{"compound": "rhombohedral Cu₄Ni₂Sn₃Sb₃", "space_group": "R32, #155", "system": "+1% (112̄0) biaxial strain", "method": "PBEsol", "remark": "without LO-TO splitting", "highest optical phonon frequency at Γ [1/cm]": 238}
{"compound": "rhombohedral Ge₄As₇N", "space_group": "R3, #146", "method": "HSE06", "formation energy per atom [eV/atom]": 0.28}
{"compound": "trigonal RbPtO₆I", "space_group": "P312, #149", "system": "ε_biax = +1.6% in the (112̄0) plane, all other strains zero", "method": "vdW-DF", "energy relative to the unstrained structure [meV per atom]": 2.338, "mean in-plane stress (negative in compression) [GPa]": 1.600}
{"compound": "monoclinic Y₂ScPt₆Pd₃", "space_group": "C2/m, #12", "system": "-1.5% (010) biaxial strain", "method": "PET-MAD-S 1.6 (machine-learned potential)", "mean atomic volume [Å³/atom]": 16.5}
{"compound": "orthorhombic Cu₂SnTe₃", "space_group": "Imm2, #44", "method": "MN15-L", "calculated electronic band gap [eV]": 0.00}
{"compound": "monoclinic MgSnSiO₅", "space_group": "Cc, #9", "method": "PBEsol", "formation energy per atom [eV/atom]": -2.40}
{"compound": "tetragonal Ti₂NbIn", "space_group": "P4/mmm, #123", "method": "r²SCAN", "density of electronic states g(E) within roughly 0.2 eV on either side of the Fermi level [states/eV per atom]": 0.955, "⟨v_F⟩ [10⁵ m/s]": 3.337, "Drude plasma energy ħω_p averaged over directions [eV]": 4.425, "ħω_p,ab [eV]": 4.944, "ω_p ∥ c [eV]": 3.140, "directionally averaged resistivity–mean free path product [10⁻¹⁶ Ω m²]": 10.35}
{"compound": "monoclinic Sr₂Ga₃Al", "space_group": "Cm, #8", "method": "PET-MAD-S 1.6 (machine-learned potential)", "remark": "without LO-TO splitting", "highest optical phonon frequency at Γ [1/cm]": 256}
{"compound": "tetragonal TiRh₄Zn₂Ga", "space_group": "P4/mmm, #123", "method": "r2SCAN+D3(BJ)", "density of electronic states g(E) within roughly 0.2 eV on either side of the Fermi level [states/eV per atom]": 0.198}
{"compound": "rhombohedral CdZr₂N", "space_group": "R3̄m, #166", "method": "PBEsol", "compression modulus [GPa]": 130}
{"compound": "monoclinic Sb₂S₂Te", "space_group": "C2/m, #12", "method": "rVV10", "mean atomic volume [Å³/atom]": 28.0}
{"compound": "rhombohedral PtNiGe₂Si₂", "space_group": "R3̄m, #166", "system": "-1.2% [0001] uniaxial strain", "method": "HISS", "calculated electronic band gap [eV]": 0.00}
{"compound": "tetragonal Nb₂Cu", "space_group": "P4/nmm, #129", "method": "MACE-MPA-0 (machine-learned potential)", "formation energy per atom [eV/atom]": 0.02}
{"compound": "tetragonal Li₂TlAsO₄", "space_group": "I4̄2m, #121", "method": "TASK", "conduction-band effective mass [m0]": 0.94}
{"compound": "tetragonal LaZrPd₂", "space_group": "P4/mmm, #123", "method": "rev-vdW-DF2", "remark": "doubtful: it includes the strain energy of another functional's geometry", "formation energy per atom [eV/atom]": -0.68}
{"compound": "Ni4BC", "space_group": "P4/mmm", "method": "OFR2", "mean atomic volume [Å³/atom]": 9.1}